DFT results

1. LiAlS$_{2}$ (lithium aluminum disulfide) in Pna2$_{1}$, No. 33: r²SCAN shifted to the HSE06 gap energy at which direct absorption first reaches 1 per micrometre 5.40 eV, calculated absorption onset relative to the band gap 0.08 eV, energy at which direct absorption first reaches 10 per micrometre 5.58 eV, α$_{dir}$(589 nm) 0.00 per μm, limiting efficiency of a 0.5-micrometre-thick solar cell based on the direct absorption spectrum 0.0 %
2. AlPS$_{4}$ (aluminium thiophosphate) in P-1, No. 2: r²SCAN+rVV10 shifted to the HSE06 gap energy at which direct absorption first reaches 1 per micrometre 3.59 eV, calculated absorption onset relative to the band gap 0.17 eV, energy at which direct absorption first reaches 10 per micrometre 4.04 eV, α$_{dir}$(589 nm) 0.00 per μm, limiting efficiency of a 0.5-micrometre-thick solar cell based on the direct absorption spectrum 0.9 %
3. MnGa$_{2}$SeS$_{3}$ in P1, No. 1: r²SCAN shifted to the HSE06 gap energy at which direct absorption first reaches 1 per micrometre 3.32 eV, calculated absorption onset relative to the band gap 0.07 eV, energy at which direct absorption first reaches 10 per micrometre 3.73 eV, α$_{dir}$(589 nm) 0.00 per μm, limiting efficiency of a 0.5-micrometre-thick solar cell based on the direct absorption spectrum 2.1 %
4. Cd$_{2}$(PO$_{4}$)F in C2/c, No. 15: r²SCAN shifted to the HSE06 gap energy at which direct absorption first reaches 1 per micrometre 5.72 eV, calculated absorption onset relative to the band gap 1.40 eV, energy at which direct absorption first reaches 10 per micrometre 6.44 eV, α$_{dir}$(589 nm) 0.00 per μm, limiting efficiency of a 0.5-micrometre-thick solar cell based on the direct absorption spectrum 0.0 %